First-principles data

formula & symmetry & functional & result \\
\hline
Sn$_{3}$Ge & Pmma & r2SCAN & mass per unit volume 5.55 g cm⁻³; E$_{hull}$ (compound itself excluded from the hull) 41 meV atom⁻¹; E$_{coh}$ per atom 3.37 eV per atom; DOS at the Fermi level 0.04 per eV per atom \\
ScMoSbO$_{6}$ & P$\bar{1}$ & r2SCAN & mass per unit volume 5.13 g cm⁻³; E$_{hull}$ (compound itself excluded from the hull) 17 meV atom⁻¹; E$_{coh}$ per atom 5.66 eV per atom \\
Bi$_{4}$O$_{5}$S & P4/mmm & r²SCAN+rVV10 & mass per unit volume 7.96 g cm⁻³; E$_{hull}$ (compound itself excluded from the hull) 243 meV atom⁻¹; E$_{coh}$ per atom 3.74 eV per atom \\
NiTiTe4 & P2/m & r²SCAN+rVV10 & mass per unit volume 6.66 g cm⁻³; E$_{hull}$ (compound itself excluded from the hull) 139 meV atom⁻¹; E$_{coh}$ per atom 3.71 eV per atom; DOS at the Fermi level 0.61 per eV per atom \\